At the PBEsol level, VO2 [I41/amd] shows a total magnetic moment per atom of 0.33 Bohr magnetons per atom. At the r2SCAN level, ScGaSi2O7 [C2] shows an average volume per atom of 10.8 Å^3/atom. According to HSE06, 6H-silicon carbide [P6₃mc] (ε_biax = +1.6% in the (0001) plane, all other strains zero) has a calculated band gap of 2.90 eV. Experimentally, unstrained SiC (6H, P63mc) has a band gap of 3.03 eV (0 K, indirect). At the WC level, trigonal HfZrSiN₃ [P3m1] shows a near-Fermi-level density of states (DOS, window half-width ≈ 0.2 eV) of 0.340 states/eV per atom. At the PBEsol level, tetragonal TaCo₂Al [P4/mmm] (FM ordering) shows a ΔE_f of -0.36 eV per atom. At the rev-vdW-DF2 level, hexagonal ordered W₀.₇₅Mo₀.₂₅Te₂ [P6̄m2] (+1.2% uniaxial deformation along [112̄0]) shows an average volume per atom of 25.6 Å^3/atom. At the LDA level, trigonal ordered Mg₀.₅Zn₀.₅O [P3m1] (biaxial ε_∥ = +3%, (0001) plane) shows an average volume per atom of 11.6 Å^3/atom. According to PBE+D3(BJ), trigonal GaB₅N₅P [P3m1] has an average volume per atom of 10.0 Å^3/atom. At the PBEsol level, tetragonal Ru₂Co₃Au₃ [P4mm] (+1% uniaxial deformation along [100]) shows an average volume per atom of 13.8 Å^3/atom. At the PBEsol level, rhombohedral Nb₂W₂Mo₃ [R3m] shows an average volume per atom of 16.4 Å^3/atom. According to PBEsol, trigonal TiAlN₂ [P3m1] has a K_0 of 202 GPa. According to MACE-MPA-0 (machine-learned potential), cubic Ba₄HfZr₃O₁₂ [Im3̄m] has a ΔE_f of -3.42 eV per atom. According to PBEsol, Hf3Co3GeSi2 [P-6] has a lattice constant a of 6.245 Å, a unit cell dimension c of 3.784 Å, a density of 10.93 g/cc, a mean nearest-neighbor separation of 2.489 Å, a shortest Co–neighbor distance in the first coordination shell of 2.401 Å and a maximum first-shell Co–neighbour separation r_max of 3.028 Å. According to SevenNet-0 (machine-learned potential), monoclinic WGeSiO₆ [P2] has an average volume per atom of 18.4 Å^3/atom. At the r2SCAN level, tetragonal SrPd₂Ge₂ [I4/mmm] shows an average volume per atom of 19.9 Å^3/atom. At the PET-OMAD-S+D3(BJ) (machine-learned potential) level, hexagonal ordered W₀.₅Mo₀.₅S₂ [P6̄m2] (external pressure of 1.5 GPa) shows an average volume per atom of 16.1 Å^3/atom.